DFT results

We ran LDA on r2SCAN+rVV10 geometries on a vacuum-separated HfO2 (110) slab containing 7 cation planes and constructed from the cubic structure (space group Fm-3m) (bare slab, symmetry preserved) (remark: not checked against measurements; keeps its phase only while its symmetry is held) and found that its E_surf (mean of both faces) is 1.78 J/m2, its energy with respect to the bulk monoclinic (P21/c) phase is 736.6 meV per cation and its absolute value of the vacuum-level discontinuity across the film is 0.00 eV.
We ran LDA on r2SCAN+rVV10 geometries on a free-standing (101) film of 12 cation layers cut from monoclinic (P21/c) ZrO2 (bare) (remark: not checked against measurements) and found that its E_surf (mean of both faces) is 1.85 J/m2, its energy with respect to the bulk monoclinic (P21/c) phase is 400.6 meV per cation and its absolute value of the vacuum-level discontinuity across the film is 0.01 eV.
We ran LDA on r2SCAN+rVV10 geometries on an unsupported 6-cation-layer Hf0.5Zr0.5O2 (001) slab cleaved from the monoclinic P21/c phase (ordered in alternate Hf and Zr planes, both in-plane lattice constants strained by -1.5%, zero adsorbate coverage) (remark: not checked against measurements) and found that its E_surf (mean of both faces, relative to the equally strained crystal) is 1.87 J/m2, its energy above the unstrained bulk P21/c phase is 501.5 meV per cation, its energy of the bulk counterpart under the same strain above the strain-free bulk P21/c phase is 0.2 meV per cation and its absolute value of the vacuum-level discontinuity across the film is 0.10 eV.